DFT results

| Compound | Space group | System | Method | Remark | Result |
|---|---|---|---|---|---|
| Zr₄WC₅ | R-3m | - | rSCAN | - | DOS within ~0.2 eV of E_F 0.209 states/eV per atom |
| Ca2FeO3Cl | - | sheet, +2% biaxial strain in its plane | r2SCAN | doubtful | DOS within ~0.2 eV of E_F 0.079 states/eV per atom; electron spin polarization in an energy window around E_F -21.31 % |
| Au4Ge3Si3 | P-6m2 | on the lattice of Pt4Ge3Si3 | PBE | - | DOS within ~0.2 eV of E_F 0.371 states/eV per atom |
| dhcp Pd | P63/mmc | - | rev-vdW-DF2 | - | DOS within ~0.2 eV of E_F 2.148 states/eV per atom |